Simulation summary

Q: What does HSE06 give for CuBeGaSe₃ (C222₁)?
A: The theoretical direct band gap is 2.15 eV and the theoretical SOC-corrected band gap is 2.08 eV.

Task: estimate the HSE06 result for K₃Nb₆SBr₁₇ (C2/c).
Answer: theoretical direct band gap 0.84 eV and theoretical SOC-corrected band gap 0.82 eV

Task: estimate the r2SCAN result for Mg₃SeS₂ (P3̄m1).
Answer: theoretical direct band gap 3.68 eV

Q: What does HSE06+D3 give for tetragonal BiOI?
A: The theoretical direct band gap is 2.60 eV, the theoretical SOC-corrected band gap is 1.96 eV, the volumetric mass density is 8.39 g/cm³ and the ΔE vs. competing phases is -55 meV per atom.
Measurements on it find a smallest direct gap of 1.94 eV (298 K, optical absorption), a band gap of 1.89 eV (298 K, indirect, optical absorption) and a density of 7.922 g/cm³.

Task: estimate the HSE06 result for Hf₂TiO₆ (P4₂/mnm).
Answer: theoretical direct band gap 4.38 eV

Q: What does HSE06 give for HeCa₃Al₂O₆ (I4/mmm)?
A: The theoretical direct band gap is 6.38 eV.

Q: What does HSE06 give for AgIn2PSe2 (I-4m2)?
A: The theoretical direct band gap is 0.86 eV and the theoretical SOC-corrected band gap is 0.79 eV.

Q: What does HSE06 give for Magnéli phase V5O9 (P-1)?
A: The theoretical direct band gap is 0.82 eV.
In the lab, it shows a band gap of 0.2 eV.

Task: estimate the HSE06 result for CoSbS (P213).
Answer: theoretical direct band gap 1.58 eV and theoretical SOC-corrected band gap 1.33 eV
As measured, CoSbS (Pbca) has a band gap of 0.69 eV (thermal gap from high-temperature resistivity, Arrhenius fit of resistivity).

Q: What does HSE06 give for cristobalite-like BPO₄?
A: The theoretical direct band gap is 9.63 eV, the volumetric mass density is 2.73 g/cm³ and the ΔE vs. competing phases is -195 meV per atom.
As measured, BPO4 (I-4) has a density of 2.802 g/cm³ (high-cristobalite type, X-ray density).

Task: estimate the HSE06 result for NaLiCO₃ (P6̄2m).
Answer: theoretical direct band gap 6.32 eV

Task: estimate the HSEsol result for Ge₃₈BiSb₇I₈ (R3).
Answer: theoretical direct band gap 1.75 eV, theoretical SOC-corrected band gap 1.50 eV, volumetric mass density 6.32 g/cm³ and ΔE vs. competing phases 11 meV per atom

Task: estimate the HSE06 result for SnGeO4 (P-421m).
Answer: theoretical direct band gap 2.99 eV

Task: estimate the HSE06 result for NaSnSbTe₃ (P3m1).
Answer: theoretical direct band gap 0.75 eV and theoretical SOC-corrected band gap 0.47 eV

Task: estimate the HSE06 result for CrNbI₆ (P3̄1m).
Answer: theoretical direct band gap 1.02 eV and theoretical SOC-corrected band gap 0.87 eV

Task: estimate the HSE06 result for ZnWO4 (P2/c).
Answer: theoretical direct band gap 4.43 eV and theoretical SOC-corrected band gap 4.39 eV